Simulation summary

Q: What does DFT-r2SCAN give for Mg4NiAg3 (space group P4/mmm, no. 123)?
A: The calculated band gap is 0.00 eV.

Task: estimate the DFT-r2SCAN result for Hf3In5 (space group Cmmm).
Answer: permittivity at 633 nm (ε1) 3.8 and permittivity at 633 nm (ε2) 23

Q: What does r2SCAN shifted to the HSE06 gap give for Ba4IrO6 (space group R-3c, no. 167)?
A: The calculated onset above band gap is 0.01 eV, the onset of direct absorption at 10 per μm is 1.61 eV, the direct absorption at 589 nm is 3.2 per μm and the efficiency of an ideal solar cell 0.5 μm thick by direct absorption is 21.3 %.

Q: What does r2SCAN shifted to the HSE06 gap with spin–orbit coupling give for Sr3PtSb2 (space group Pnma)?
A: The calculated onset above band gap is 0.15 eV, the onset of direct absorption at 10 per μm is 1.39 eV, the direct absorption at 589 nm is 27 per μm and the efficiency of an ideal solar cell 0.5 μm thick by direct absorption is 9.5 %.

Q: What does DFT-HSE06 give for CsNaZrCl6 (space group P-31c, no. 163)?
A: The calculated least direct gap is 5.20 eV and the calculated band gap with spin-orbit coupling is 5.18 eV.

Task: estimate the r2SCAN+rVV10 result for CsErCdTe3 (space group Cmcm, no. 63) (remark: 4f levels left out).
Answer: energy above hull 0.0 meV/atom, density 6.04 g/cm³ and formation energy with spin-orbit coupling -1.275 eV/atom
As measured, CsErCdTe3 (Cmcm) has a density of 6.016 g/cm³ (orthorhombic, calculated from X-ray cell).

Q: What does r2SCAN+U give for RbKMnF4 (space group I4mm)?
A: The calculated band gap is 3.87 eV.

Q: What does DFT-r2SCAN give for the Mössbauer hyperfine parameters of 119Sn in Y2PdSn6 (space group Cmmm, no. 65)?
A: The mean isomer shift against CaSnO3 or SnO2 is 2.11 mm/s.

Task: estimate the DFT-r2SCAN result for La3CuAl3Ge2 (space group P-62m, no. 189).
Answer: field gradient Vzz (Ge) -13.9 ×10²¹ V/m², field gradient's asymmetry (Ge) 0.00, quadrupole coupling size (Ge) 66.0 MHz and highest NQR line (Ge) 11.0 MHz

Task: estimate the r2SCAN+U result for MgNiSi2O6 (space group C2/c, no. 15).
Answer: quadrupole coupling size (Ni) 5.82 MHz, highest NQR line (Ni) 2.94 MHz, field gradient Vzz (Si) -4.11 ×10²¹ V/m² and field gradient's asymmetry (Si) 0.37

Q: What does r2SCAN+rVV10 give for Ba3Th2ZrAs6 (space group C2/m, no. 12)?
A: The energy above hull is 21 meV/atom, the cohesive energy is 5.13 eV/atom, the density is 6.53 g/cm³ and the formation energy with spin-orbit coupling is -1.488 eV/atom.

Q: What does DFT-r2SCAN give for Heusler Fe2VGe?
A: The largest spin moment within a sphere is 1.81 μB.

Task: estimate the DFT-r2SCAN result for V6Mo5Sb (space group Immm, no. 71).
Answer: plasma frequency 3.13 eV, rms Fermi velocity 3.03 ×10⁵ m/s, resistivity times mean free path 16.9 ×10⁻¹⁶ Ω m², lowest plasma frequency 2.93 eV, highest plasma frequency 3.36 eV and resistivity times mean free path along best axis 14.7 ×10⁻¹⁶ Ω m²

Task: estimate the DFT-r2SCAN result for K2CdPdF6 (space group Fm-3m, no. 225).
Answer: calculated least direct gap 1.79 eV

Q: What does DFT-r2SCAN give for MnSc3N4 (space group Cmmm, no. 65)?
A: The states at the Fermi level is 0.082 per eV per atom.

Q: What does DFT-r2SCAN give for SrPt4ZnSb (space group R-3, no. 148)?
A: The electrons per atom (filled shells, Pt 5d) is 9.2, the band centre from the Fermi level (filled shells, Pt 5d) is -3.30 eV, the electrons per atom (filled shells, Zn 3d) is 10, the band centre from the Fermi level (filled shells, Zn 3d) is -7.51 eV, the electrons per atom (filled shells, Sb 5s) is 1.7 and the band centre from the Fermi level (filled shells, Sb 5s) is -10.03 eV.

Task: estimate the r2SCAN+rVV10 result for Os3H2C8O8S2 (space group C2/c, no. 15).
Answer: cohesive energy with spin-orbit coupling 5.86 eV/atom

Q: What does DFT-r2SCAN give for Ca10(AsO4)6S (space group P-3, no. 147)?
A: The calculated band gap is 3.62 eV.

Q: What does DFT-HSE06 give for Mg3CrN4 (space group Pmn21, no. 31)?
A: The calculated band gap is 2.91 eV.

Q: What does DFT-r2SCAN give for Ba2SrAg2 (space group P4/mbm, no. 127)?
A: The reflectance (450 nm) is 47 %, the reflectance (550 nm) is 51 %, the reflectance (633 nm) is 64 % and the reflectance (650 nm) is 65 %.

Q: What does DFT-HSE06 give for KNaTiBr6 (space group P312, no. 149)?
A: The calculated band gap is 2.85 eV.

Task: estimate the DFT-r2SCAN result for NiRu2Pt8 (space group C2/m).
Answer: resistivity times mean free path along worst axis 11.2 ×10⁻¹⁶ Ω m² and spin polarisation of current -6 %

Q: What does DFT-r2SCAN give for Zn2ScO2(PO4) (space group C2/c, no. 15)?
A: The density is 4.36 g/cm³.

Q: What does DFT-r2SCAN give for Ti2Rh3Ga (space group P-3m1, no. 164)?
A: The permittivity at 633 nm (ε1) is 9.8 and the permittivity at 633 nm (ε2) is 17.